Relaxed structures from a DFT study of a neutral S atom on Si's site in clean Si(001)-2×1, strained by −3.0% in its plane

They can include metastable forms and reference structures, such as a clean host or a free molecule. Learned potentials proposed many of the starting structures, and made any amorphous part.

A slab (H32SSi223), relaxed in r2SCAN+rVV10 with the first 64 atoms held:
256
Lattice="14.9135 0 0 0 14.9135 0 0 0 32.5" pbc="T T F"
H 1.111 1.864 6
H 2.618 1.864 6
H 4.839 1.864 6
H 6.346 1.864 6
H 8.568 1.864 6
H 10.074 1.864 6
H 12.296 1.864 6
H 13.803 1.864 6
H 1.111 5.593 6
H 2.618 5.593 6
H 4.839 5.593 6
H 6.346 5.593 6
H 8.568 5.593 6
H 10.074 5.593 6
H 12.296 5.593 6
H 13.803 5.593 6
H 1.111 9.321 6
H 2.618 9.321 6
H 4.839 9.321 6
H 6.346 9.321 6
H 8.568 9.321 6
H 10.074 9.321 6
H 12.296 9.321 6
H 13.803 9.321 6
H 1.111 13.049 6
H 2.618 13.049 6
H 4.839 13.049 6
H 6.346 13.049 6
H 8.568 13.049 6
H 10.074 13.049 6
H 12.296 13.049 6
H 13.803 13.049 6
Si 0 1.864 6.993
Si 3.728 1.864 6.993
Si 7.457 1.864 6.993
Si 11.185 1.864 6.993
Si 0 5.593 6.993
Si 3.728 5.593 6.993
Si 7.457 5.593 6.993
Si 11.185 5.593 6.993
Si 0 9.321 6.993
Si 3.728 9.321 6.993
Si 7.457 9.321 6.993
Si 11.185 9.321 6.993
Si 0 13.049 6.993
Si 3.728 13.049 6.993
Si 7.457 13.049 6.993
Si 11.185 13.049 6.993
Si 0 0 8.38
Si 3.728 0 8.38
Si 7.457 0 8.38
Si 11.185 0 8.38
Si 0 3.728 8.38
Si 3.728 3.728 8.38
Si 7.457 3.728 8.38
Si 11.185 3.728 8.38
Si 0 7.457 8.38
Si 3.728 7.457 8.38
Si 7.457 7.457 8.38
Si 11.185 7.457 8.38
Si 0 11.185 8.38
Si 3.728 11.185 8.38
Si 7.457 11.185 8.38
Si 11.185 11.185 8.38
Si 5.592 -0.001 9.771
Si 9.321 -0.001 9.764
Si 13.049 0 9.772
Si 1.864 3.728 9.764
Si 5.593 3.728 9.772
Si 9.321 3.728 9.764
Si 13.049 3.728 9.771
Si 1.864 7.457 9.764
Si 5.592 7.457 9.771
Si 9.321 7.457 9.764
Si 13.049 7.457 9.772
Si 1.864 11.187 9.765
Si 5.593 11.186 9.772
Si 9.321 11.186 9.764
Si 13.05 11.186 9.771
Si 1.864 14.911 9.765
Si 1.864 1.862 11.148
Si 9.321 1.863 11.149
Si 1.864 5.593 11.148
Si 9.321 5.593 11.148
Si 1.864 9.323 11.148
Si 9.321 9.322 11.149
Si 5.592 1.863 11.163
Si 13.049 1.864 11.163
Si 5.592 5.593 11.162
Si 13.05 5.593 11.162
Si 5.593 9.321 11.163
Si 13.05 9.322 11.163
Si 1.864 13.049 11.155
Si 5.592 13.049 11.164
Si 9.321 13.049 11.151
Si 13.05 13.049 11.164
Si 0.008 1.861 12.544
Si 3.719 1.862 12.545
Si 7.465 1.862 12.544
Si 11.177 1.863 12.544
Si 0.008 5.593 12.545
Si 3.72 5.593 12.545
Si 7.464 5.592 12.543
Si 11.177 5.593 12.543
Si 0.009 9.323 12.545
Si 3.72 9.324 12.544
Si 7.465 9.323 12.544
Si 11.177 9.323 12.544
Si 0.006 13.05 12.55
Si 3.723 13.049 12.55
Si 7.464 13.049 12.547
Si 11.178 13.05 12.547
Si 0.013 0.001 13.94
Si 3.719 0.001 13.938
Si 7.473 0 13.937
Si 11.176 0 13.937
Si 0.013 3.726 13.931
Si 3.709 3.727 13.932
Si 7.464 3.727 13.931
Si 11.168 3.728 13.931
Si 0.02 7.458 13.932
Si 3.716 7.459 13.931
Si 7.474 7.457 13.932
Si 11.177 7.458 13.931
Si 0.01 11.184 13.938
Si 3.715 11.184 13.94
Si 7.466 11.185 13.937
Si 11.169 11.185 13.937
Si 5.598 0.001 15.303
Si 13.049 0.001 15.307
Si 5.586 3.725 15.294
Si 9.315 3.725 15.345
Si 13.047 3.724 15.291
Si 5.595 7.461 15.291
Si 9.327 7.46 15.345
Si 13.056 7.46 15.293
Si 5.593 11.184 15.307
Si 13.044 11.184 15.302
Si 1.867 -0.001 15.351
Si 1.859 3.727 15.35
Si 1.869 7.458 15.35
Si 1.862 11.187 15.351
Si 9.316 11.188 15.352
Si 9.326 14.911 15.352
Si 1.862 1.863 16.75
Si 5.591 1.867 16.682
Si 9.318 1.865 16.748
Si 13.045 1.87 16.684
Si 1.864 5.593 16.748
Si 5.579 5.595 16.663
Si 9.321 5.592 16.738
Si 13.062 5.59 16.663
Si 1.866 9.323 16.75
Si 5.597 9.315 16.685
Si 9.323 9.32 16.748
Si 13.051 9.318 16.681
Si 13.048 13.047 16.683
Si 5.594 13.051 16.684
Si 1.864 13.049 16.752
Si 9.321 13.049 16.755
Si 3.762 1.864 18.105
Si 7.423 1.856 18.107
Si 11.211 1.863 18.11
Si 14.876 1.86 18.105
Si 3.763 5.592 18.103
Si 7.411 5.598 18.078
Si 11.231 5.587 18.077
Si 14.879 5.594 18.103
Si 3.766 9.325 18.105
Si 7.431 9.322 18.11
Si 11.219 9.329 18.106
Si 14.88 9.321 18.105
Si 11.22 13.043 18.11
Si 14.877 13.046 18.106
Si 3.765 13.053 18.106
Si 7.422 13.055 18.11
Si 3.77 0.003 19.498
Si 7.382 0.003 19.51
Si 3.802 3.728 19.494
Si 7.387 3.744 19.473
Si 11.28 3.744 19.492
Si 14.878 3.727 19.488
Si 7.362 7.441 19.493
Si 11.255 7.441 19.472
Si 3.763 7.458 19.488
Si 14.84 7.457 19.493
Si 3.807 11.19 19.494
Si 7.423 11.188 19.494
Si 11.26 11.182 19.51
Si 14.871 11.182 19.498
Si 11.218 14.91 19.494
Si 14.835 14.909 19.494
Si 9.326 3.717 20.723
Si 9.317 7.467 20.723
Si 1.843 0.002 20.77
Si 9.304 0.03 20.783
Si 1.884 3.73 20.775
Si 1.844 7.456 20.775
Si 1.885 11.184 20.77
Si 9.338 11.154 20.783
Si 5.567 0.01 21.003
Si 5.61 3.724 20.992
Si 13.085 3.717 20.993
Si 5.557 7.468 20.994
Si 13.031 7.462 20.991
Si 5.62 11.195 20.985
Si 13.075 11.175 21.003
Si 13.021 14.904 20.985
S 9.32 5.592 21.992
Si 1.865 1.864 22.144
Si 1.863 5.593 22.146
Si 1.863 9.322 22.143
Si 1.864 13.05 22.135
Si 9.321 13.049 22.145
Si 9.304 1.899 22.177
Si 9.338 9.284 22.176
Si 13.046 1.847 22.412
Si 5.61 1.872 22.436
Si 5.625 5.596 22.397
Si 13.015 5.59 22.395
Si 5.595 9.338 22.412
Si 13.031 9.313 22.436
Si 13.041 13.046 22.419
Si 5.601 13.053 22.419
Si 0.089 1.733 23.701
Si 7.569 1.821 23.727
Si 3.638 1.994 23.703
Si 11.094 1.98 23.695
Si 3.657 5.483 23.699
Si 11.05 5.495 23.711
Si 0.069 5.701 23.699
Si 7.588 5.689 23.716
Si 0.09 9.191 23.703
Si 7.547 9.208 23.693
Si 11.073 9.366 23.727
Si 3.638 9.452 23.701
Si 3.635 12.94 23.694
Si 11.086 12.93 23.711
Si 0.093 13.159 23.694
Si 7.556 13.17 23.711
Si 2.736 0.009 24.444
Si 0.978 3.721 24.443
Si 2.748 7.464 24.442
Si 0.992 11.176 24.443
Si 10.182 0.002 24.451
Si 8.46 11.185 24.45
Si 8.301 3.764 24.767
Si 10.337 7.421 24.762
Si 7.986 0.026 25.209
Si 3.182 3.74 25.232
Si 10.644 3.758 25.172
Si 0.544 7.445 25.232
Si 7.996 7.43 25.171
Si 3.192 11.196 25.235
Si 10.656 11.161 25.209
Si 0.536 14.902 25.235

A slab (H32SSi223), relaxed in r2SCAN+rVV10 with the first 64 atoms held:
256
Lattice="14.9135 0 0 0 14.9135 0 0 0 32.5" pbc="T T F"
H 1.111 1.864 6
H 2.618 1.864 6
H 4.839 1.864 6
H 6.346 1.864 6
H 8.568 1.864 6
H 10.074 1.864 6
H 12.296 1.864 6
H 13.803 1.864 6
H 1.111 5.593 6
H 2.618 5.593 6
H 4.839 5.593 6
H 6.346 5.593 6
H 8.568 5.593 6
H 10.074 5.593 6
H 12.296 5.593 6
H 13.803 5.593 6
H 1.111 9.321 6
H 2.618 9.321 6
H 4.839 9.321 6
H 6.346 9.321 6
H 8.568 9.321 6
H 10.074 9.321 6
H 12.296 9.321 6
H 13.803 9.321 6
H 1.111 13.049 6
H 2.618 13.049 6
H 4.839 13.049 6
H 6.346 13.049 6
H 8.568 13.049 6
H 10.074 13.049 6
H 12.296 13.049 6
H 13.803 13.049 6
Si 0 1.864 6.993
Si 3.728 1.864 6.993
Si 7.457 1.864 6.993
Si 11.185 1.864 6.993
Si 0 5.593 6.993
Si 3.728 5.593 6.993
Si 7.457 5.593 6.993
Si 11.185 5.593 6.993
Si 0 9.321 6.993
Si 3.728 9.321 6.993
Si 7.457 9.321 6.993
Si 11.185 9.321 6.993
Si 0 13.049 6.993
Si 3.728 13.049 6.993
Si 7.457 13.049 6.993
Si 11.185 13.049 6.993
Si 0 0 8.38
Si 3.728 0 8.38
Si 7.457 0 8.38
Si 11.185 0 8.38
Si 0 3.728 8.38
Si 3.728 3.728 8.38
Si 7.457 3.728 8.38
Si 11.185 3.728 8.38
Si 0 7.457 8.38
Si 3.728 7.457 8.38
Si 7.457 7.457 8.38
Si 11.185 7.457 8.38
Si 0 11.185 8.38
Si 3.728 11.185 8.38
Si 7.457 11.185 8.38
Si 11.185 11.185 8.38
Si 5.593 -0.001 9.771
Si 9.321 -0.001 9.764
Si 13.049 -0.001 9.771
Si 1.864 3.728 9.764
Si 5.592 3.728 9.772
Si 9.321 3.728 9.764
Si 13.049 3.728 9.772
Si 1.865 7.459 9.765
Si 5.593 7.457 9.772
Si 9.321 7.458 9.764
Si 13.049 7.457 9.771
Si 1.865 11.187 9.764
Si 5.592 11.185 9.771
Si 9.321 11.186 9.764
Si 13.049 11.186 9.772
Si 1.864 14.912 9.765
Si 1.866 1.862 11.149
Si 9.32 1.863 11.149
Si 1.865 5.593 11.148
Si 9.32 5.593 11.148
Si 9.32 9.322 11.149
Si 5.592 1.863 11.163
Si 13.05 1.863 11.163
Si 5.592 5.592 11.162
Si 13.05 5.593 11.162
Si 1.866 9.324 11.15
Si 5.592 9.322 11.163
Si 13.049 9.322 11.163
Si 1.865 13.049 11.153
Si 5.593 13.049 11.163
Si 9.32 13.049 11.151
Si 13.049 13.049 11.164
Si 0.009 1.861 12.543
Si 3.721 1.861 12.547
Si 7.464 1.862 12.544
Si 11.177 1.862 12.544
Si 0.009 5.593 12.543
Si 3.72 5.594 12.545
Si 7.464 5.593 12.544
Si 11.177 5.593 12.543
Si 0.009 9.323 12.544
Si 3.721 9.325 12.548
Si 7.464 9.324 12.545
Si 11.176 9.324 12.545
Si 0.007 13.047 12.547
Si 3.723 13.049 12.549
Si 7.463 13.049 12.547
Si 11.176 13.049 12.546
Si 7.465 0 13.937
Si 11.167 -0.001 13.937
Si 0.021 3.727 13.929
Si 3.717 3.727 13.931
Si 7.472 3.727 13.931
Si 11.176 3.728 13.93
Si 0.013 7.458 13.93
Si 3.709 7.458 13.934
Si 7.463 7.458 13.931
Si 11.167 7.458 13.931
Si 0.015 11.184 13.939
Si 3.723 11.188 13.942
Si 7.472 11.186 13.938
Si 11.174 11.186 13.937
Si 0.012 14.912 13.936
Si 3.716 14.912 13.941
Si 5.592 0.002 15.309
Si 1.869 3.726 15.349
Si 5.595 3.728 15.293
Si 9.325 3.726 15.343
Si 13.057 3.725 15.288
Si 5.586 7.464 15.296
Si 9.313 7.461 15.344
Si 13.046 7.461 15.289
Si 5.601 11.191 15.31
Si 13.05 11.185 15.303
Si 13.046 14.909 15.297
Si 1.859 7.457 15.352
Si 1.869 11.185 15.352
Si 9.323 11.189 15.352
Si 1.862 14.908 15.352
Si 9.314 14.91 15.352
Si 1.869 1.86 16.747
Si 5.592 1.872 16.684
Si 9.32 1.864 16.746
Si 13.056 1.863 16.67
Si 1.863 5.59 16.749
Si 5.58 5.594 16.666
Si 9.315 5.593 16.737
Si 13.061 5.593 16.658
Si 5.587 9.323 16.685
Si 9.314 9.322 16.748
Si 13.046 9.317 16.68
Si 13.048 13.049 16.684
Si 5.604 13.055 16.696
Si 1.863 9.321 16.751
Si 1.864 13.045 16.756
Si 9.319 13.05 16.758
Si 11.224 1.85 18.091
Si 3.764 1.867 18.109
Si 7.425 1.871 18.108
Si 14.882 1.852 18.097
Si 3.762 5.597 18.104
Si 7.41 5.597 18.084
Si 11.228 5.595 18.069
Si 14.875 5.585 18.1
Si 3.759 9.322 18.111
Si 7.418 9.337 18.109
Si 11.211 9.325 18.102
Si 14.875 9.32 18.102
Si 3.767 13.047 18.108
Si 11.219 13.047 18.109
Si 14.875 13.038 18.109
Si 7.432 13.054 18.131
Si 3.809 0 19.494
Si 7.436 0.022 19.511
Si 11.271 0.001 19.498
Si 3.766 3.737 19.495
Si 7.353 3.747 19.493
Si 11.254 3.732 19.455
Si 14.84 3.714 19.483
Si 11.281 7.442 19.475
Si 3.8 7.456 19.501
Si 7.381 7.454 19.478
Si 14.878 7.452 19.483
Si 3.769 11.186 19.502
Si 7.382 11.186 19.522
Si 11.213 11.184 19.499
Si 14.827 11.175 19.504
Si 14.879 14.905 19.492
Si 9.317 3.74 20.706
Si 9.333 7.506 20.705
Si 9.366 0.066 20.79
Si 1.839 3.736 20.771
Si 1.878 7.454 20.777
Si 1.84 11.185 20.772
Si 9.305 11.161 20.799
Si 1.888 14.91 20.77
Si 5.62 -0.001 20.988
Si 5.557 3.738 21.01
Si 13.026 3.707 20.974
Si 5.603 7.467 21.005
Si 13.08 7.46 20.98
Si 5.562 11.173 21.011
Si 13.009 11.162 20.997
Si 13.081 14.895 20.994
S 9.259 5.622 21.935
Si 1.859 1.865 22.128
Si 1.856 9.323 22.141
Si 1.863 13.049 22.145
Si 9.33 13.076 22.134
Si 9.327 1.952 22.206
Si 1.826 5.593 22.155
Si 9.295 9.299 22.202
Si 13.039 1.849 22.413
Si 5.573 1.859 22.414
Si 5.604 5.603 22.428
Si 12.991 5.579 22.369
Si 13.009 9.3 22.432
Si 13.043 13.028 22.419
Si 5.593 13.053 22.416
Si 5.617 9.318 22.452
Si 10.958 5.7 23.565
Si 3.616 1.747 23.703
Si 0.091 1.965 23.687
Si 7.515 1.988 23.717
Si 0.024 5.462 23.708
Si 3.622 5.713 23.705
Si 11.072 9.082 23.749
Si 3.63 9.195 23.698
Si 7.573 9.292 23.743
Si 0.075 9.425 23.686
Si 0.087 12.909 23.705
Si 7.557 12.941 23.687
Si 11.079 13.086 23.695
Si 3.634 13.164 23.706
Si 11.129 1.708 23.784
Si 7.504 5.674 23.841
Si 2.717 3.733 24.445
Si 10.1 3.669 24.356
Si 0.953 7.438 24.442
Si 2.733 11.177 24.447
Si 0.985 14.893 24.443
Si 8.442 0.01 24.454
Si 10.183 11.09 24.461
Si 8.067 7.455 25.121
Si 0.51 3.711 25.228
Si 7.942 3.797 25.16
Si 10.514 7.293 25.187
Si 3.155 7.454 25.235
Si 0.53 11.162 25.234
Si 7.979 11.151 25.158
Si 10.639 14.841 25.232
Si 3.183 14.911 25.238

A slab (H32SSi223), relaxed in r2SCAN+rVV10 with the first 64 atoms held:
256
Lattice="14.9135 0 0 0 14.9135 0 0 0 32.5" pbc="T T F"
H 1.111 1.864 6
H 2.618 1.864 6
H 4.839 1.864 6
H 6.346 1.864 6
H 8.568 1.864 6
H 10.074 1.864 6
H 12.296 1.864 6
H 13.803 1.864 6
H 1.111 5.593 6
H 2.618 5.593 6
H 4.839 5.593 6
H 6.346 5.593 6
H 8.568 5.593 6
H 10.074 5.593 6
H 12.296 5.593 6
H 13.803 5.593 6
H 1.111 9.321 6
H 2.618 9.321 6
H 4.839 9.321 6
H 6.346 9.321 6
H 8.568 9.321 6
H 10.074 9.321 6
H 12.296 9.321 6
H 13.803 9.321 6
H 1.111 13.049 6
H 2.618 13.049 6
H 4.839 13.049 6
H 6.346 13.049 6
H 8.568 13.049 6
H 10.074 13.049 6
H 12.296 13.049 6
H 13.803 13.049 6
Si 0 1.864 6.993
Si 3.728 1.864 6.993
Si 7.457 1.864 6.993
Si 11.185 1.864 6.993
Si 0 5.593 6.993
Si 3.728 5.593 6.993
Si 7.457 5.593 6.993
Si 11.185 5.593 6.993
Si 0 9.321 6.993
Si 3.728 9.321 6.993
Si 7.457 9.321 6.993
Si 11.185 9.321 6.993
Si 0 13.049 6.993
Si 3.728 13.049 6.993
Si 7.457 13.049 6.993
Si 11.185 13.049 6.993
Si 0 0 8.38
Si 3.728 0 8.38
Si 7.457 0 8.38
Si 11.185 0 8.38
Si 0 3.728 8.38
Si 3.728 3.728 8.38
Si 7.457 3.728 8.38
Si 11.185 3.728 8.38
Si 0 7.457 8.38
Si 3.728 7.457 8.38
Si 7.457 7.457 8.38
Si 11.185 7.457 8.38
Si 0 11.185 8.38
Si 3.728 11.185 8.38
Si 7.457 11.185 8.38
Si 11.185 11.185 8.38
Si 1.863 0 9.763
Si 5.593 0 9.771
Si 9.322 0 9.764
Si 13.049 0 9.772
Si 1.864 3.728 9.764
Si 5.592 3.727 9.771
Si 9.321 3.728 9.764
Si 13.049 3.728 9.772
Si 1.864 7.457 9.764
Si 5.593 7.457 9.771
Si 9.321 7.457 9.764
Si 13.049 7.457 9.772
Si 1.864 11.186 9.764
Si 5.592 11.186 9.771
Si 9.321 11.185 9.764
Si 13.049 11.185 9.772
Si 1.862 1.863 11.149
Si 9.324 1.864 11.149
Si 1.862 5.593 11.149
Si 9.323 5.593 11.149
Si 1.862 9.321 11.148
Si 9.323 9.321 11.149
Si 9.324 13.05 11.149
Si 1.862 13.05 11.149
Si 5.593 1.863 11.163
Si 13.049 1.864 11.165
Si 5.593 5.592 11.162
Si 13.049 5.593 11.165
Si 5.593 9.321 11.162
Si 13.049 9.321 11.165
Si 13.049 13.049 11.164
Si 5.593 13.05 11.163
Si 0.008 1.864 12.548
Si 3.718 1.86 12.542
Si 7.467 1.862 12.542
Si 11.178 1.865 12.549
Si 0.007 5.592 12.547
Si 3.72 5.592 12.542
Si 7.466 5.591 12.543
Si 11.177 5.593 12.548
Si 0.008 9.322 12.548
Si 3.719 9.323 12.542
Si 7.466 9.323 12.542
Si 11.177 9.321 12.549
Si 0.007 13.049 12.548
Si 11.178 13.049 12.549
Si 3.719 13.053 12.542
Si 7.467 13.051 12.542
Si 0.013 0 13.937
Si 3.713 0 13.937
Si 7.472 -0.001 13.934
Si 11.173 0 13.937
Si 0.014 3.729 13.938
Si 3.712 3.725 13.926
Si 7.478 3.725 13.93
Si 11.174 3.73 13.939
Si 0.009 7.457 13.936
Si 3.709 7.457 13.929
Si 7.471 7.457 13.929
Si 11.169 7.457 13.94
Si 0.014 11.185 13.938
Si 3.712 11.189 13.927
Si 7.478 11.188 13.93
Si 11.175 11.184 13.939
Si 5.594 0 15.296
Si 13.05 0 15.302
Si 5.594 3.714 15.28
Si 13.052 3.728 15.304
Si 5.59 7.458 15.286
Si 13.047 7.457 15.304
Si 5.594 11.2 15.281
Si 13.052 11.186 15.305
Si 1.862 0 15.354
Si 9.321 -0.001 15.351
Si 1.869 3.726 15.35
Si 9.322 3.727 15.355
Si 1.862 7.457 15.351
Si 9.313 7.456 15.354
Si 1.869 11.189 15.351
Si 9.322 11.184 15.355
Si 5.589 5.582 16.646
Si 5.589 9.333 16.65
Si 5.598 1.863 16.677
Si 13.054 1.864 16.684
Si 13.047 5.594 16.684
Si 13.046 9.321 16.685
Si 5.599 13.051 16.677
Si 13.054 13.051 16.684
Si 1.865 1.866 16.754
Si 9.329 1.861 16.753
Si 1.855 5.595 16.751
Si 9.32 5.596 16.759
Si 1.854 9.321 16.75
Si 9.321 9.315 16.758
Si 9.328 13.049 16.754
Si 1.867 13.051 16.757
Si 3.771 1.859 18.102
Si 7.427 1.86 18.1
Si 11.228 1.858 18.11
Si 14.881 1.866 18.112
Si 3.778 5.567 18.081
Si 7.394 5.557 18.09
Si 11.219 5.593 18.112
Si 14.875 5.587 18.112
Si 11.218 9.319 18.115
Si 14.875 9.328 18.112
Si 3.774 9.351 18.083
Si 7.396 9.352 18.091
Si 7.426 13.048 18.102
Si 14.88 13.049 18.112
Si 3.773 13.059 18.103
Si 11.227 13.054 18.11
Si 3.753 7.457 19.41
Si 7.434 7.454 19.409
Si 3.809 0.002 19.503
Si 11.27 -0.001 19.51
Si 14.88 0.001 19.5
Si 3.772 3.723 19.489
Si 7.398 3.716 19.501
Si 11.233 3.725 19.493
Si 14.841 3.727 19.51
Si 11.235 7.455 19.505
Si 14.882 7.458 19.488
Si 3.768 11.196 19.492
Si 7.396 11.193 19.505
Si 11.232 11.188 19.495
Si 14.839 11.188 19.51
Si 7.427 14.911 19.489
Si 1.888 0.001 20.782
Si 9.343 0.003 20.778
Si 1.857 3.733 20.777
Si 9.318 3.727 20.781
Si 1.896 7.458 20.79
Si 9.294 7.457 20.782
Si 1.853 11.196 20.78
Si 9.318 11.189 20.783
S 5.605 7.453 20.938
Si 13.086 0 21.006
Si 5.576 3.74 20.978
Si 13.024 3.727 21.003
Si 13.073 7.456 21.002
Si 5.572 11.168 20.981
Si 13.023 11.185 21.004
Si 5.63 14.912 20.986
Si 1.882 1.87 22.142
Si 9.335 1.865 22.149
Si 1.865 5.592 22.149
Si 9.326 5.592 22.145
Si 1.866 9.331 22.138
Si 9.329 9.323 22.144
Si 9.334 13.053 22.148
Si 1.876 13.055 22.159
Si 5.614 1.874 22.424
Si 13.055 1.863 22.429
Si 13.05 5.592 22.425
Si 13.047 9.317 22.424
Si 5.603 13.039 22.424
Si 13.057 13.048 22.432
Si 5.594 5.536 22.491
Si 5.602 9.369 22.487
Si 11.096 1.746 23.714
Si 3.651 1.756 23.699
Si 0.116 1.975 23.693
Si 7.567 1.992 23.708
Si 0.101 5.465 23.705
Si 7.581 5.499 23.71
Si 11.087 5.717 23.707
Si 3.622 5.751 23.712
Si 3.622 9.181 23.698
Si 11.087 9.187 23.709
Si 0.104 9.428 23.694
Si 7.579 9.425 23.711
Si 0.104 12.919 23.719
Si 7.566 12.935 23.7
Si 3.65 13.175 23.711
Si 11.093 13.157 23.708
Si 8.464 0.005 24.455
Si 2.766 3.741 24.452
Si 10.207 3.733 24.482
Si 0.992 7.447 24.46
Si 8.503 7.461 24.481
Si 2.764 11.188 24.452
Si 10.213 11.173 24.489
Si 1.002 14.904 24.452
Si 3.203 0.012 25.236
Si 0.571 3.722 25.229
Si 0.565 11.162 25.233
Si 7.989 11.192 25.248
Si 10.659 14.908 25.24
Si 7.988 3.736 25.251
Si 3.189 7.47 25.276
Si 10.696 7.453 25.276
